Simulation summary

Calculations on P on Si's site with added H near the interface of nitrided SiO2 on the polar faces of 4H-SiC (nitrided SiO2/4H-SiC interface 1 (Si face, (0001)), 3.3 Å into the 4H-SiC) with DFT-HSE06 (remark: one site in one model; the passivant doesn't stay bonded at the defect; not checked against measurements) yield a passivation reaction energy (negative if exothermic) exchanging atoms with H2 molecules (Fermi level at mid-gap of 4H-SiC) of 1.52 eV.